- amorphous In-Ga-Zn-O (In:Ga:Zn = 1:1:2), O atom (neighbours Ga at 1.87 Å (which has 4 O), Zn at 1.94 Å (4 O), In at 2.07 Å (3 O); 3.43 Å from the defect) at an O vacancy (charge +1; the missing O was bonded to 1 In, 1 Ga and 2 Zn; nearest metals In at 1.6 Å, Zn at 2.3 Å, Zn at 2.5 Å, Ga at 2.7 Å and Zn at 3.5 Å): r2SCAN (remark: not checked against measurements; a learned potential made the glass; this form is never the stable one in HSE06) ¹⁷O isotropic hfcc -25.7 MHz, smallest-magnitude principal value of the ¹⁷O hyperfine tensor -13.3 MHz, ¹⁷O HFC tensor principal value of intermediate magnitude -13.5 MHz, ¹⁷O hyperfine principal value (largest in magnitude) -50.2 MHz
- gas-phase dissociative electron attachment e⁻ + C6H5I → C6H4I⁻ (SMILES Ic1[c]cccc1) + H, parent molecule: iodobenzene: PBE0-D3(BJ)//ωB97X-D3(BJ) (remark: not checked against measurements) thermochemical onset at 0 K 2.98 eV
- gaseous SbH2(NCO), name: dihydrido(isocyanato)antimony: binary-encounter-Bethe (BEB) theory on Hartree-Fock orbitals with an ωB97M-V threshold (remark: not checked against measurements) electron-impact ionization rate constant (Maxwellian EEDF, T_e = 2 eV) 2.3e-16 m³/s, electron-impact ionization rate constant (Maxwellian EEDF, T_e = 3 eV) 1.8e-15 m³/s, electron-impact ionization rate constant (Maxwellian EEDF, T_e = 5 eV) 1.2e-14 m³/s, electron-impact ionization rate constant (Maxwellian EEDF, T_e = 10 eV) 6.1e-14 m³/s
- ZnInGaO4 (R3m), Zr on Ga's site, ordered model, charge +1: r2SCAN Zr–O distance to the 3 nearest O neighbors 2.00 Å, Zr–O stretching force constant for the 3 nearest O neighbors 13.9 eV/Å², Zr–O distance (4th to 5th nearest O atoms) 2.07 Å, Zr–O stretching force constant for the 4th to 5th nearest O atoms 7.5 eV/Å²
- the gas-phase reaction HfCpCl3 + SiF(OH)(OSiH3)2 → Hf(OSiF(OSiH3)2)Cl3 + CpH, second reactant: a molecular model of a silanol beside a fluoride; surface modeled: silica: transition-state theory with Eckart tunneling on r²SCAN-D4//ωB97X-D3(BJ) (remark: not checked against measurements; another of the model's groups binds in the highest saddle, which may lie too low) common logarithm of the high-pressure limiting rate coefficient in cm³ molecule⁻¹ s⁻¹ at 100 °C -23.9, common logarithm of the high-pressure limiting rate coefficient in cm³ molecule⁻¹ s⁻¹ at 200 °C -22.7, common logarithm of the high-pressure limiting rate coefficient in cm³ molecule⁻¹ s⁻¹ at 300 °C -21.9, common logarithm of the high-pressure limiting rate coefficient in cm³ molecule⁻¹ s⁻¹ at 400 °C -21.3
- Al(CH3)3 on a clean Ni(111) slab, adsorbed as the whole molecule, 1.20 per square nanometre: vdW-DF2 (remark: the same calculation in r2SCAN+rVV10 missed its lab check; at best metastable, as a reacted form is lower in r2SCAN+rVV10) adsorption energy relative to half a TMA dimer in the gas phase -0.35 eV
- the gas-phase dissociative electron attachment e⁻ + SiH2(NiPr2) → SiH(NiPr2) + H⁻: r²SCAN-D4//ωB97X-D3(BJ) (remark: not checked against measurements) thermochemical onset at 0 K 1.66 eV
- wurtzite AlN with 8.33% Sc on the cation sublattice, film orientation (0001), +2% biaxial strain, Al44Sc4N48 simulation cell, one quasi-random structure: LDA (remark: not checked against measurements) κ_⊥ (static, perpendicular to c, fixed strain) 8.83, c-axis static dielectric constant, strain-clamped 11.19
- bixbyite indium oxide (Ia-3), indium-site copper, charge +1, spin 3/2, on the In site with 6 O at a mean 2.18 Å, about C1 symmetry, nucleus: In with 5 O at 2.09 to 2.18 Å, 3.49 Å from the atom with the most spin: HSE06 (remark: the ground state is unsure; the isotropic part lacks core polarization) ¹¹⁵In hyperfine A-tensor eigenvalue with the smallest absolute value -86.2 MHz, principal ¹¹⁵In hyperfine coupling constant of intermediate magnitude -88.3 MHz, largest-magnitude principal component of the indium-115 hyperfine interaction -89.6 MHz
- dissociative ionization of gaseous AsH2(SH) into AsH(SH) + H⁺ + 2 e⁻ by electron impact: r²SCAN-D4//ωB97X-D3(BJ) (remark: not checked against measurements) thermochemical onset at 0 K 16.37 eV
- HfO2:Lu,Ta (12.5 and 12.5 cat%, respectively) in the monoclinic P21/c phase, stress-free, Hf24Lu4Ta4O64 SQS supercell, one configuration: HSE06 on r²SCAN+rVV10 geometries (remark: not checked against measurements) theoretical bandgap energy (counting any defect levels) 5.00 eV
- H-covered 3C-SiC(001)-2×1, band of the bend of SiH bonded to two C and Si (the lower in wavenumber of 2 such; one mode per cell) at the reacting site after the step CH3(g) + H* → CH4(g) (at a surface Si atom), in-plane cell area of 1.5 nm²: PBEsol (remark: the product may have lower forms; less sure, as it couples to atoms that were held) harmonic vibrational wavenumber ν̃ 599 cm⁻¹
- isolated slab with 5 metal-atom layers built from bulk Fm-3m ZrO2 in the (111) orientation, at -1.5% biaxial strain, bare, held to its symmetry: r²SCAN+rVV10 (remark: not checked against measurements) in-plane σ_bulk parallel to the 7.08 Å cell edge at the same strain (σ > 0 in tension) -4.92 GPa, in-plane normal stress of the equally strained bulk transverse to the 7.08 Å lattice vector (positive in tension) -4.94 GPa, abs(σ_xy) of the bulk at equal strain (x ∥ 7.08 Å cell edge, xy = film plane) 0.02 GPa
- reaction MoO2(acac)* → MoO(acac)* + O* on Mo(321), acac: acetylacetonate: harmonic transition-state theory on optB88-vdW//rev-vdW-DF2 (remark: the same calculation in rev-vdW-DF2 missed its lab check on barriers) log10 of the forward rate constant in s⁻¹ at 200 °C 10.3, log10 of the forward rate constant in s⁻¹ at 300 °C 10.7, log10 of the forward rate constant in s⁻¹ at 400 °C 11.1, lg(k_rev/s⁻¹) at 300 °C, site-normalised, unit coverages 2.2
- the gas-phase reaction MoCpEt(CO)3 → MoCpH(CO)3 + C2H4: r²SCAN-D4//PBE0-D3(BJ) (remark: not checked against measurements) heat of reaction at 298 K (ΔH, negative if exothermic) 56.9 kJ mol⁻¹
- amorphous In-Ga-Zn-O (In:Ga:Zn = 4:1:1), O atom (bonded to 3 In; 3.99 Å from the defect) at interstitial H (charge +1; as a hydroxyl; nearest metals In at 2.3 Å, In at 2.6 Å, Zn at 2.6 Å, In at 2.6 Å and In at 2.8 Å): LAK on r²SCAN geometries (remark: such values missed their lab check; a learned potential made the glass) ¹⁷O C_Q 4.81 MHz